When the reaction Ir(CH2CHCHCH2)(Cp)* → Ir(CH2CHCCH2)(Cp)* + H* on Ir(211) precovered with 1.6 (Cp) per nm² (1.82 nm² cell) is calculated with rev-vdW-DF2, the C-H distance in the transition state (breaking bond) is 1.19 Å, the magnitude of the transition state's imaginary frequency (rigid slab) is 57 cm-1, the net Bader charge on the adsorbate in the transition state is -0.02 e and the zero-point correction to the forward barrier is -0.09 eV. When the reaction Zr(CH3CH(CH2)CH3)F3* → Zr(CH3C(CH2)CH3)F3* + H* on Al-terminated D023-ZrAl3(110) is calculated with rev-vdW-DF2 (remark: the barrier may be too low, as DFT didn't follow the whole path), the C-H distance in the transition state (breaking bond) is 1.50 Å, the magnitude of the transition state's imaginary frequency (rigid slab) is 551 cm-1, the net Bader charge on the adsorbate in the transition state is -1.39 e and the zero-point correction to the forward barrier is -0.14 eV. When the reaction Mo(PhEt)2* → Mo(cyclo[C(CHCH3)CHCHCHCHCH])(PhEt)* + H* on Mo(110) precovered with 9.1 CO per nm² (1.75 nm² cell, PhEt: ethylbenzene) is calculated with rev-vdW-DF2, the C-H distance in the transition state (breaking bond) is 1.58 Å, the magnitude of the transition state's imaginary frequency (rigid slab) is 912 cm-1, the net Bader charge on the adsorbate in the transition state is -0.12 e and the zero-point correction to the forward barrier is -0.26 eV. When the dissociation of adsorbed acac into adsorbed CH3C(O)CHC(CH2)O and H on Rh(100) (acac: acetylacetonate) is calculated with rev-vdW-DF2, the C-H distance in the transition state (breaking bond) is 1.43 Å, the magnitude of the transition state's imaginary frequency (rigid slab) is 795 cm-1, the net Bader charge on the adsorbate in the transition state is -0.85 e and the zero-point correction to the forward barrier is -0.12 eV.